According to r²SCAN+rVV10, the etch step Br2(g) → Br (on a further Si) + Br (on a further Si), with the surface's Si-Si parted, and Si-H formed (the first reaction of Br2 near the Si-Si back bond of (*Si)SiBr3; once the site has reacted with 2 HBr) on (2×1)-reconstructed Si(100) surface with each dimer atom capped by a single H (lateral cell size: 1.18 nm²) has a scissile Br–Br bond length in the transition-state geometry of 3.25 angstrom.
According to ωB97M-V//r²SCAN+rVV10, the reaction Zn* + 2 F* + SiCl4(g) → Zn vacancy + ZnFCl(g) + SiFCl3(g) at a top Zn atom (originally bonded to 5 F) on ZnF₂(101) (in-plane supercell area: 1.32 nm2) (remark: r2SCAN+rVV10 missed its lab check on which materials etch) has an energy change of the overall reaction per etched atom of 2.40 eV.
At the r²SCAN+rVV10 level, the etch step (*N)3SiF + HF(g) + HF(g) → (*N)2SiF2 + *NH + HF(g) (HF breaking the Si-N back bond, with a second HF as the proton's relay) on amorphous Si3N4 with 4.3 NH2 and 4.3 NH per nm² (at the Si that starts bonded to F at 1.61, N at 1.74, N at 1.74 and N at 1.75 Å, whose 1.74 Å bond breaks, 1.16 nm² cell) (remark: this method missed its lab check on barriers; a barrierless path may exist; a higher saddle may lie on the way; a lower path may exist; a proton is already shared or passed in the adsorbed state; its edge-sharing tetrahedra may be unusually reactive; one patch of a glass that a learned potential made; one site of one small amorphous model; the surface is metastable, as it has a lower form) shows a barrier height ΔE‡ above the adsorbed pre-reaction complex of 2.20 eV.
At the level of a mean-field microkinetic model on r²SCAN+rVV10//rev-vdW-DF2 (worse than guessing on published processes), thermal ALD of RuAl on Al-terminated RuAl(100) from Ru(chd)(CO)3, then Al(C2H5)3 (doses: 10 Pa for 2 s then 100 Pa for 10 s, with 5 s purges, chd: 1,3-cyclohexadiene) (remark: this model missed its lab check; growth from the precursor alone may be false; the model has no sink for the precursor's carbon, so any that stays limits growth; the cycles deposit an excess of the co-reactant's metal, with solid Al2O3 favoured; the co-reactant alone keeps depositing its own metal; not yet steady) shows a net number of Al atoms deposited per unit area per cycle at 300 °C of 2.0 atoms/nm².